## layered hexagonal (held flat) ZnO with Cd on 4.17% of the cation sites, stress-free, one quasi-random Zn46Cd2O48 cell
DFT-r2SCAN results
remark: not checked against measurements
a lattice parameter: 3.435 Å
lattice constant c: 4.492 Å